## Ta2MoN3 (space group R32)
DFT (r2SCAN) results
N(E) within ~0.4 eV of EF: 0.333 states/eV per atom
formation energy referenced to the P-6m2 phases of MoN and TaN: -4.453 meV/atom

## TiCoCuAl (space group Pmm2)
SevenNet-l3i5 (machine-learned potential) results
remark: without LO-TO splitting
ω_max(Γ): 370 1/cm

## Tl3AlGa2Se5Te (space group Cm)
r²SCAN+D3(BJ) results
hole effective mass (harmonic mean over directions): 0.199 m0
formation energy referenced to the Cm phases of Tl3Ga3Se5Te and Tl3Al3Se5Te: -3.482 meV/atom

## CaF2 (space group Fm-3m), sodium atom occupying a calcium lattice site (Na_Ca), substituted fraction x = 1/8
PBE+D4 results
total magnetization of the cell: 0.928 Bohr magnetons
maximum site-projected spin moment: 0.078 Bohr magnetons

## ordered Hf0.5Ti0.5NbC2(010) slab (space group C2/m), thickness t = 6.3 Å
DFT (PBEsol) results
N(E) within ~0.2 eV of EF: 0.496 states/eV per atom

## Hf3Co2Si3 (space group Cmcm), titanium atom occupying a hafnium lattice site (Ti_Hf) (15-fold site), with 8.33% titanium
DFT (r2SCAN) results
N(E) within ~0.4 eV of EF: 0.673 states/eV per atom

## baddeleyite (ZrO2), (001) facet, thickness t = 10.6 Å
DFT-LDA results
remark: doubtful: it includes the strain energy of another functional's geometry
surface energy per unit area: 1.8 J/m²
experiment: ZrO2 (monoclinic, P21/c): mean surface energy = 2.9 J/m² (surface enthalpy, hydrated surface, averaged over facets, calorimetry on nanoparticles)

## ilmenite-type MgGeO3 (space group R-3), (11-20) surface, 9.9 Å film
DFT (PBEsol) results
ionization potential (IP): 7.0 eV

## SrSnPb2 (space group P4/mmm)
DFT (PBE) results
remark: doubtful: the cell and its end members may not have kept one structure
formation energy referenced to the Pm-3m phases of SrPb3 and SrSn3: 4.217 meV/atom

## Mn3IrN (space group Pm-3m)
DFT-LDA results
remark: doubtful
N(E) within ~0.4 eV of EF: 1.255 states/eV per atom

## WReO4, sheet
DFT (PBE) results
vacuum work function: 5.0 eV

## ordered Zr0.5Ti0.5O2(100) slab (space group Pmma), thickness t = 3.9 Å
SevenNet-l3i5+D3(BJ) (machine-learned potential) results
surface energy per unit area: 0.8 J/m²